Formula & System & Functional & Remark & Core-level Al 2p3/2 binding energy (from the vacuum level of the adsorbate-free surface, calibrated to one measured line) [eV] \\
\hline
hydroxylated α-Al$_2$O$_3$(1$\bar{1}$02) (4.1 terminal OH/nm², 4.1 bridging OH/nm²) & surface Al atom (bonded to 5 O, and to Br of the adsorbate; 1.6 Å below the adsorbate-free surface's top heavy atom) beside reacted HBr (split into Br (on Al) and H (on O)), areal coverage of 0.82 per square nanometer & PBEsol ΔSCF on r²SCAN+rVV10 geometries & its lab check passed, but had no case like this; its calibration, in a metal, may not carry over; other products may be lower & 79.02 \\